Calculated properties

the Nb4Au(001) surface [C2/m] (10.8 Å thick film) was studied in LDA, where its DOS within ~0.2 eV of EF equals 1.096 states/eV per atom.

CdAlInO4 [Imma] was studied in HSE06, where its average bond length from Al to its 6 closest atoms equals 1.960 Å.

TaTi3V6W2 [R3m] was studied in r2SCAN+SOC (remark: doubtful: it includes the strain energy of another functional's geometry), where its enthalpy of mixing ΔH_mix from the R-3m end members Ta2V3W and Ti2V3W equals 1.993 meV atom⁻¹.

Within PBEsol, Ga3Al2BAs6 [Cm] is found to have a conduction-band effective mass of 0.08 m₀.

the Ti2Fe(101) surface [I4/mmm] (8.4 Å thick film) was studied in r2SCAN, where its electron work function equals 3.20 eV.

Within r2SCAN, ZrTiV4Ge4 [P4/m] is found to have a V/N of 15.2 Å3/atom.

A neutral Nb-site vacancy (v_Nb) in Nb2V3Al [R-3m] (supercell size: 24 atoms) was studied in r2SCAN, where its DOS within ~0.4 eV of EF equals 1.024 states/eV per atom.

A neutral Pd-on-Sc antisite (PdSc) (11-fold site) in Sc5Pd2As [Fmmm] (supercell size: 32 atoms) was studied in r2SCAN, where its mean outward relaxation of the nearest neighbours around the defect equals -0.083 Å and its maximum host-atom displacement equals 0.419 Å.